Calculated properties

Q: What does rev-vdW-DF2 give for acetone adsorbed on Ru(0001), with a quarter layer of O in hcp hollows (2×2) (intact molecule, surface coverage 0.99 nm^-2)?
A: The shortest O_ads–Ru_surf bond distance is 2.11 Å.